| formula | symmetry | case | theory | result |
|---|---|---|---|---|
| rhombohedral Hf₃Ti₂C₂N₃ | R3̄m | neutral carbon vacancy, 40-atom supercell | DFT (PBEsol) | density of states within about 0.4 eV of the Fermi level 0.315 states/eV per atom |
| triclinic intermetallic WMo₄Ni | P1̄ | - | HISS | calculated band gap 0.00 eV |
| tetragonal barium nickel germanide BaNiGe | P4/nmm | (100) surface, d_slab = 10.3 Å | r2SCAN meta-GGA | calculated band gap 0.00 eV |
| tetragonal lanthanum nickel ruthenium germanide LaNiRuGe₂ | I4̄m2 | neutral nickel-on-ruthenium antisite defect, 25-atom supercell | r2SCAN meta-GGA | mean outward shift of the defect site's first shell of neighbours -0.079 Å; largest shift of a host atom 0.083 Å |